When Sc2Fe3Si [P63/mmc] is calculated with r2SCAN meta-GGA, the largest site-resolved magnetic moment is 2.37 Bohr magnetons, the volume magnetization μ0M is 0.00 T, the magnitude of the spin polarisation of the Fermi-level density of states is 0.00 % and the energy gain of the FM state over the most stable alternative spin configuration is -53 meV per magnetic atom. We ran r2SCAN meta-GGA on a neutral silicon vacancy in Ti5Si2C3 MAX phase (Si-rich) and found that its formation energy E_f is 2.0 eV. We ran r2SCAN meta-GGA on a neutral cadmium vacancy in wurtz-stannite AgCd2GaS4 and found that its vacancy-induced change in total magnetic moment is 1.45 Bohr magnetons. We ran an optimally tuned hybrid (PBE-based) on monoclinic Cu2CdGeSeS3 [No. 8] and found that its optimally tuned short-range exact-exchange fraction is 26.2 % and its WF spread Ω for the orbital used to tune the hybrid is 0.72 Å².